Simulation summary

S3SeZn4 in P3m1 / SevenNet-l3i5 (machine-learned potential) / volume per atom 21.1 Å^3/atom
NbSi3C2Ge2 in P3m1 / rev-vdW-DF2 / density of states N(E) averaged over approximately EF ± 0.2 eV 0.374 states/eV per atom